compound & symmetry & system & functional & remark & result \\
\hline
C6H8B2Te4 & P-1 & at 2 GPa & DSH & - & calculated bandgap energy 2.3 eV \\
BaAg$_{2}$SiS$_{3}$Se & P1, #1 & - & DFT-PBEsol & - & median photon energy hν for optical transitions 5.099 eV \\
rubidium niobate (RbNbO$_{3}$) & R3m, #160 & - & DFT-PBEsol & - & calculated bandgap energy 2.4 eV \\
rock-salt SnAs & Fm-3m & - & DFT-r2SCAN & without LO-TO splitting & highest-frequency Γ mode without LO–TO splitting 80 1/cm \\
MnFe$_{3}$P$_{4}$ & Pmm2, #25 & - & DFT-HSE06 & - & calculated bandgap energy 0.0 eV \\
AuAg4 & I4/m & - & DFT-PBEsol & - & DOS near E$_{F}$ (about ±0.2 eV) 0.261 states/eV per atom; Voigt–Reuss–Hill shear modulus 36.03 GPa; Young's modulus (Voigt–Reuss–Hill average) 98.91 GPa; elastic stiffness coefficient c$_{11}$ 170.3 GPa; elastic stiffness coefficient c$_{12}$ 104.8 GPa; elastic stiffness coefficient c$_{13}$ 115.0 GPa \\
Cs$_{2}$Zn$_{2}$AsP & P$\bar{6}$m2, #187 & - & TPSS & - & heat of formation -0.4 eV per atom \\
W$_{2}$MoSiC$_{4}$ & P3m1, #156 & - & DFT-r2SCAN & - & volume per atom 12 Å³/atom \\
Ca$_{2}$ZrPbO$_{6}$ & P2$_{1}$/c, #14 & - & DFT-r2SCAN & - & median photon energy hν for optical transitions 7.789 eV \\
MoRu$_{6}$Co$_{3}$ & P3m1, #156 & +1% biaxial strain in the (10-10) plane & DFT-r2SCAN & - & volume per atom 13 Å³/atom \\
Hf$_{4}$FeCu$_{3}$ & Pmmm, #47 & +2.4% biaxial strain in the (001) plane & OFR2 & - & net magnetic moment μ 0.1 Bohr magnetons per atom \\
Mg$_{7}$CuO$_{8}$ & P4/mmm, #123 & - & PBEsol+DMFT & - & maximum long-time d-shell magnetic moment in the paramagnetic phase 0.920 Bohr magnetons; instantaneous d-shell moment (maximum over sites) 0.960 Bohr magnetons \\
SnPt$_{2}$O$_{6}$ & C2/m, #12 & +3% shear strain between [001] and [010] & rev-vdW-DF2 & - & E(ε) − E(0) 2.000 meV per atom; shear stress component 1.720 GPa \\
Sr$_{2}$NiAg & P6$_{3}$/mmc, #194 & - & DFT-r2SCAN & - & compression modulus 25 GPa \\
W$_{2}$Mo$_{2}$SeTe$_{7}$ & P3m1, #156 & - & DFT-HSE06 & - & calculated min. direct gap 0.823 eV; hole conductivity effective mass (directional harmonic mean) 1.334 mₑ \\
Cu$_{5}$InF$_{8}$ & R$\bar{3}$m, #166 & - & DFT-PBEsol & - & volume per atom 13 Å³/atom \\